Simulation summary

Task: estimate the LDA result for Nb substituting for Ti in Ti4Ir7Si6 in Im-3m (1 in 8) (remark: doubtful: it includes the strain energy of another functional's geometry).
Answer: ΔE_sub 1.20 eV